Simulation summary

compound & system & functional & remark & IR intensity per cell summed over both in-plane directions [km/mol] \\
\hline
amorphous SiO$_2$ with a surface OH density of 4.1 nm⁻² & band of the symmetric C-H stretch of CH3 bonded to C (2 modes per cell) at the reacting site before the step O-H* + (O)2Hf(NEtMe)2* → (O)3Hf(NEtMe)* + HNEtMe (earlier: Hf(NEtMe)4 binds at O-H and loses NEtMe as HNEtMe, then the grafted group loses NEtMe as HNEtMe to another O-H), cell area 1.5 nm² & GGA-PBEsol & not checked against measurements; one small patch, and a learned potential made the glass; rough, from few k-points & 1.3 \\